DFT results

DFT-HSE06 predicts that Co2(TeO3)F2 (No. 62) has a free path beyond which half of the heat is carried at 300 K by the Boltzmann equation in HSE06 of 21.3 nm and a share of the heat-carrying phonons' scattering that is by four-phonon collisions at 300 K by the Boltzmann equation in HSE06 of 5.7 %.
DFT-HSE06 predicts that chalcopyrite CuFeS2 has a free path beyond which half of the heat is carried at 300 K by the Boltzmann equation in HSE06 of 221.5 nm and a share of the heat-carrying phonons' scattering that is by four-phonon collisions at 300 K by the Boltzmann equation in HSE06 of 22.0 %.
DFT-HSE06 gives CaV4O10 (No. 25) a free path beyond which half of the heat is carried at 300 K by the Boltzmann equation in HSE06 of 13.4 nm and a share of the heat-carrying phonons' scattering that is by four-phonon collisions at 300 K by the Boltzmann equation in HSE06 of 16.8 %.
DFT-HSE06 gives InWO4 (No. 65) a free path beyond which half of the heat is carried at 300 K by the Boltzmann equation in HSE06 of 41.9 nm, a share of the heat-carrying phonons' scattering that is by four-phonon collisions at 300 K by the Boltzmann equation in HSE06 of 5.5 % and a rise in the lattice thermal conductivity in HSE06 at 300 K with one isotope of each element of 0.5 %.
DFT-HSE06 predicts that Li2CuSb (Cmcm) has a free path beyond which half of the heat is carried at 300 K by the Boltzmann equation in HSE06 of 22.2 nm and a share of the heat-carrying phonons' scattering that is by four-phonon collisions in HSE06 at 300 K of 11 %.
DFT-HSE06 gives Mg2Al3CrS8 (No. 166) a free path beyond which half of the heat is carried at 300 K by the Boltzmann equation in HSE06 of 89.2 nm and a share of the heat-carrying phonons' scattering that is by four-phonon collisions at 300 K by the Boltzmann equation in HSE06 of 3.9 %.
DFT-HSE06 gives Mg4CuAg3Sb4 (No. 121) a free path beyond which half of the heat is carried at 300 K by the Boltzmann equation in HSE06 of 33.3 nm and a share of the heat-carrying phonons' scattering that is by four-phonon collisions at 300 K by the Boltzmann equation in HSE06 of 15.2 %.
DFT-HSE06 gives FePt2SbO8 (No. 44) a free path beyond which half of the heat is carried at 300 K by the Boltzmann equation in HSE06 of 100.4 nm and a share of the heat-carrying phonons' scattering that is by four-phonon collisions at 300 K by the Boltzmann equation in HSE06 of 4.9 %.
DFT-HSE06 predicts that Y5Bi2O6F9 (No. 39) has a free path beyond which half of the heat is carried at 300 K by the Boltzmann equation in HSE06 of 1.2 nm, a mean lattice thermal conductivity with one isotope of each element at 300 K by the Boltzmann equation in HSE06 of 1.30 W/(m K) and a share of the heat-carrying phonons' scattering that is by four-phonon collisions at 300 K by the Boltzmann equation in HSE06 of 14.0 %.
DFT-HSE06 gives Cu3GeTa2NbO11 (No. 20) a free path beyond which half of the heat is carried at 300 K by the Boltzmann equation in HSE06 of 26.3 nm, a mean lattice thermal conductivity with one isotope of each element at 300 K by the Boltzmann equation in HSE06 of 2.10 W/(m K) and a share of the heat-carrying phonons' scattering that is by four-phonon collisions at 300 K by the Boltzmann equation in HSE06 of 26.0 %.
DFT-HSE06 gives Tl2VO3 (No. 62) a free path beyond which half of the heat is carried at 300 K by the Boltzmann equation in HSE06 of 1.7 nm and a share of the heat-carrying phonons' scattering that is by four-phonon collisions at 300 K by the Boltzmann equation in HSE06 of 20.6 %.
DFT-HSE06 gives CrF2 (No. 61) a free path beyond which half of the heat is carried at 300 K by the Boltzmann equation in HSE06 of 6.9 nm and a share of the heat-carrying phonons' scattering that is by four-phonon collisions at 300 K by the Boltzmann equation in HSE06 of 17.4 %.
DFT-HSE06 gives BaCo2(AsO4)2 (No. 148) a free path beyond which half of the heat is carried at 300 K by the Boltzmann equation in HSE06 of 5.4 nm and a share of the heat-carrying phonons' scattering that is by four-phonon collisions at 300 K by the Boltzmann equation in HSE06 of 15.0 %.
DFT-HSE06 gives VS (No. 194) a free path beyond which half of the heat is carried at 300 K by the Boltzmann equation in HSE06 of 61.8 nm and a share of the heat-carrying phonons' scattering that is by four-phonon collisions at 300 K by the Boltzmann equation in HSE06 of 6.0 %.
DFT-HSE06 predicts that Cu5ZnO8 (No. 119) has a free path beyond which half of the heat is carried at 300 K by the Boltzmann equation in HSE06 of 61.3 nm, a share of the heat-carrying phonons' scattering that is by four-phonon collisions at 300 K by the Boltzmann equation in HSE06 of 6.3 % and a rise in the lattice thermal conductivity in HSE06 at 300 K with one isotope of each element of 1.4 %.
DFT-HSE06 predicts that CuMoO4-III (P-1) has a free path beyond which half of the heat is carried at 300 K by the Boltzmann equation in HSE06 of 19.2 nm and a share of the heat-carrying phonons' scattering that is by four-phonon collisions at 300 K by the Boltzmann equation in HSE06 of 13.7 %.